## one H2S molecule on free-standing nanoporous graphene (one C6 ring removed, 6 pore-edge C atoms replaced by N), at the transition state for permeation
r2SCAN+rVV10 results
remark: the molecule can also react with the sheet
longest S-H bond length in the molecule: 1.357 Å
aperture widening (avg. in-plane shift of nearest atoms away from guest): 0.01 Å
maximum atomic displacement Δr_max within the membrane: 0.03 Å
sheet deformation energy: 0.04 eV
net magnetic moment: 0.93 Bohr magnetons